r2SCAN+rVV10 predicts that HgTe2 (space group #58) has a net magnetic moment of 0.00 μB/atom.
r²SCAN predicts that Lu2Y3Ge5 (space group #63) has a net magnetic moment of 0.00 μB/atom.
r²SCAN gives Mg2Rh2Al (space group #139) a net magnetic moment of 0.00 μB/atom.
r²SCAN gives Cu4Mg7PtAl4Se16 (space group P-4) a net magnetic moment of 0.00 μB/atom.
HSEsol gives NaMgZnBeScSe5 (space group #6) a net magnetic moment of 0.00 μB/atom.
r²SCAN predicts that Na6VO4(O2)2 (space group #11) (remark: the magnetic order is undecided) has a net magnetic moment of 0.07 μB/atom.
r²SCAN predicts that YNp2 (space group #65) has a net magnetic moment of 0.00 μB/atom.
r²SCAN gives HfTi5N4 (space group #12) a net magnetic moment of 0.00 μB/atom.
r²SCAN gives V2W9Sn (space group #139) (remark: the magnetic order is undecided) a net magnetic moment of 0.00 μB/atom.
r²SCAN gives Ca2Mg2ZrSi3O12 (space group I41/acd) a net magnetic moment of 0.00 μB/atom.
HSE06+D3 gives CsYZn2Te4 (space group #164) a net magnetic moment of 0.00 μB/atom.
r²SCAN predicts that SrNdGaO4 (space group P21/c) (remark: 4f moments left out) has a net magnetic moment of 0.00 μB/atom.
HSE06+D3 predicts that KMg2BiSe (space group #62) has a net magnetic moment of 0.00 μB/atom.
HSEsol gives AgInSeS (space group #24) a net magnetic moment of 0.00 μB/atom.
r²SCAN gives Hf2GeSiAs2 (space group #115) a net magnetic moment of 0.00 μB/atom.
r²SCAN gives Mg4HfSn4GeF30 (space group #2) a net magnetic moment of 0.00 μB/atom.
r²SCAN gives Au2TiAl (space group #225) a net magnetic moment of 0.00 μB/atom.
r²SCAN gives NiIrP6 (space group #201) a net magnetic moment of 0.10 μB/atom.
r2SCAN+rVV10 gives NbMoSi4 (space group #123) a net magnetic moment of 0.00 μB/atom.
r²SCAN predicts that Ti33N38 (space group #123) has a net magnetic moment of 0.00 μB/atom.
r²SCAN gives Tl3LuIn2Se6 (space group #12) a net magnetic moment of 0.00 μB/atom.
r2SCAN+rVV10 predicts that InAlP2 (space group #216) has a net magnetic moment of 0.00 μB/atom.
r²SCAN gives Ge2Ta2O9 (space group #15) a net magnetic moment of 0.00 μB/atom.
r2SCAN+rVV10 gives trirhenium nonachloride (ReCl3) (space group #11) a net magnetic moment of 0.00 μB/atom.